Calculated properties

formula, space group, method, remark, result
Re4Fe2PtCo3 intermetallic, P4mm, hybrid DFT (HSE06), doubtful: it includes the strain energy of another functional's geometry, energy of formation 0.19 eV/atom
YGaN2 (yttrium gallium nitride), P-3m1, hybrid DFT (HSE06), -, mean electron mass 0.29 m_e
Pb2BiNbO6 (lead bismuth niobium oxide), C2/m, DFT (PBEsol), -, computed smallest direct gap 1.755 eV
KAuC2N2, R-3m, WC, -, computed smallest direct gap 3.737 eV